At the MVS level, Ru$_2$Ni$_3$Al$_3$Si$_2$ (Amm2, No. 38) (biaxially strained by +2% in the (001) plane) shows a density of states within about 0.2 eV of the Fermi level of 0.318 states/eV per atom. At the GFN1-xTB (tight binding) level, Ga4AlAs5 (I-4) shows a bulk modulus of 51 GPa. At the r2SCAN+D3(BJ) level, Pt$_3$PdSe$_8$ (P2/m, No. 10) shows a volume of 22.4 Å³ per atom. According to DFT-PBEsol, BaCrO$_4$ (I4$_1$/a, No. 88) (uniaxially strained by -0.5% along [100]) has a mean electron mass of 3.35 electron masses. At the DFT (LDA) level, C$_4$H$_8$N$_2$O$_2$Se (P-1, No. 2) (uniaxially strained by -3% along [010]) shows a hole mass (harmonic mean over directions) of 3.627 m_e. At the Stillinger-Weber (force field) level, Zn$_4$S$_2$SeTe (P3m1, No. 156) (uniaxially strained by -2% along [0001]) shows a volume of 22.8 Å³ per atom. According to SevenNet-0 (machine-learned potential), La$_3$LuSc$_2$O$_9$ (P3m1, No. 156) (biaxially strained by -1% in the (0001) plane) has an energy relative to the unstrained cell of 1.986 meV/atom and a mean in-plane stress, positive in tension of -2.273 GPa. According to DFT (r2SCAN), MAX-phase Ti$_2$GaN (uniaxially strained by +0.8% along [1-100]) has a lattice constant a of 3.014 Å, a lattice constant c of 13.22 Å, a density of 5.757 g/cm³, a mean distance to the nearest neighbour of 2.252 Å, a shortest distance from Ti to its first shell of neighbours of 2.080 Å and a longest distance from Ti to its first shell of neighbours of 2.089 Å. When unstrained Ti2GaN (P63/mmc) is measured, the density is 5.75 g/cm³ (theoretical density from lattice parameters). When unstrained Ti2GaN (hexagonal, P63/mmc) is measured, a = 3.004 Å.